According to RPBE, a 3-atom Ir cluster on TiN(111) terminated by a complete NH layer at the positions of the next N layer (without surface reaction) (remark: the same calculation in r2SCAN+rVV10 missed its lab check; rests on an intact structure that is metastable against reacting with the surface; an idealized termination; the flat form isn't level) has an energy of the heaped or upright form less the flat-lying form of -0.71 eV.